Computed values

Calculations on the (110) surface of Y5PdIn4 (P4/mmm) (7.4 Å film) with PET-OMAD-S (machine-learned potential) yield a surface energy of 0.92 J m⁻².
With WC, we obtain for a (100) slab of Sn2Pb2SeTe3 (C2/m) (14.5 Å thick layer) (remark: doubtful: it includes the strain energy of another functional's geometry) a surface energy of 0.45 J m⁻².